First-principles data

## Y3Zr2N4 in P-3m1
r2SCAN+SOC results
DOS within ~0.4 eV of EF: 0.381 states/eV per atom

## La2AsBi in R-3m
mBEEF results
remark: doubtful: the average over energy may be far from the value at the Fermi level itself, and can even change the other way
DOS within ~0.4 eV of EF: 0.146 states/eV per atom

## ZrNi8Zn3 in P3m1, neutral nickel monovacancy (site 1 of 4), 36-atom simulation cell
DFT-LDA results
DOS within ~0.4 eV of EF: 0.994 states/eV per atom

## ScCu4ZnAl2 in P4/mmm, substitutional cadmium impurity at the aluminum site (8-fold site), substituted fraction x = 1/8
HSE results
DOS within ~0.4 eV of EF: 0.268 states/eV per atom

## Ca2Pt3CuAs4 in P-4m2, neutral arsenic monovacancy (site 3 of 3), 30-atom simulation cell
GGA-PBEsol results
DOS within ~0.4 eV of EF: 0.434 states/eV per atom

## CuAu-type NbIr
r2SCAN+rVV10 results
DOS within ~0.4 eV of EF: 0.773 states/eV per atom

## Pt2Ge in Pnma
GGA-PBEsol results
DOS within ~0.4 eV of EF: 0.245 states/eV per atom

## Ni8Cu in I4/mmm
v2-sregTM results
DOS within ~0.4 eV of EF: 1.283 states/eV per atom
spin polarization near the Fermi level: -67.97 %
largest local spin magnetic moment μ_spin: 0.600 μ_B

## BaCa2Zn2Ga2 in R-3m, neutral O interstitial, 28-atom cell
HSE12 results
remark: doubtful: the average over energy may be far from the value at the Fermi level itself, and can even change the other way
DOS within ~0.4 eV of EF: 0.339 states/eV per atom

## Hf5ZrC3N3 in P3m1, neutral hafnium monovacancy (site 5 of 5), 36-atom simulation cell
HSE results
DOS within ~0.4 eV of EF: 0.131 states/eV per atom

## Pt3NiCu4 in Amm2, neutral platinum-on-copper antisite defect (next to 7 Cu and 5 Pt), 32-atom simulation cell
r²SCAN results
DOS within ~0.4 eV of EF: 0.765 states/eV per atom
spin polarization near the Fermi level: -29.15 %
net magnetic moment of the simulation cell (spin only): 3.799 μ_B
largest local spin magnetic moment μ_spin: 0.755 μ_B

## Ti3Cu4 in I4/mmm, Sc substituting for Ti (10-fold site), 1 in 15
HSE results
DOS within ~0.4 eV of EF: 0.333 states/eV per atom
spin polarization near the Fermi level: -3.71 %
net magnetic moment of the simulation cell (spin only): 2.383 μ_B
largest local spin magnetic moment μ_spin: 0.533 μ_B